Calculated properties

Compound  System  Method  Remark  Result
bixbyite In2O3  Ru(In) defect, charge +1, spin 1, on the In site with 6 O at a mean 2.18 Å, about Ci symmetry, nucleus: In with 6 O at 2.13 to 2.25 Å, 3.35 Å from the atom with the most spin, mean of 2 alike  HSE  the isotropic part lacks core polarization  ¹¹⁵In isotropic hyperfine constant -4.70 MHz; ¹¹⁵In dipolar hyperfine coupling T (A∥ = A_iso + 2T) 0.53 MHz
amorphous In-Ga oxide (In:Ga = 1:1)  O atom (neighbours Ga at 1.92 Å (which has 5 O), Ga at 1.99 Å (6 O), Ga at 2.11 Å (5 O), In at 2.30 Å (4 O); 3.49 Å from the defect) at an O vacancy holding one H (charge 0; as H on metal; the missing O was bonded to 1 In and 2 Ga; nearest metals Ga at 2.0 Å, Ga at 2.3 Å, In at 2.4 Å, In at 2.7 Å and In at 3.5 Å)  r²SCAN  not checked against measurements; a learned potential made the glass; this form is never the stable one in HSE06  ¹⁷O Fermi contact term -44.7 MHz; ¹⁷O hyperfine principal value (smallest in magnitude) -31.9 MHz; intermediate-magnitude principal component of the oxygen-17 hyperfine interaction -32.0 MHz; ¹⁷O hyperfine coupling Azz (largest-magnitude principal value) -70.4 MHz
the aqueous equilibrium [As(C6H4O2)(OH)] ⇌ [AsO(C6H4O2)]⁻ + H⁺  ligand, in any protonation state: catecholate  DLPNO-CCSD(T)/CBS//B3LYP-D4 plus ωB97M-V/SMD solvation with no outer waters and a literature proton hydration energy  the same calculation in ωB97M-V/SMD missed its lab check; the method's mean absolute error on like measurements is 4.4 log units  acid dissociation exponent at 25 °C 10.9
additional indium atom in the amorphous Y2O3 matrix  q = +1 e, averaged over the simulation cells  r²SCAN  a learned potential made the glass  Bader charge of In in the initial-state minimum before the hop 0.66 e; total magnetic moment in the initial state of migration 0.0 Bohr magnetons; distance from In to its nearest atom at the start of migration 2.15 Å; strain energy of the amorphous host at the initial state of the hop 1.62 eV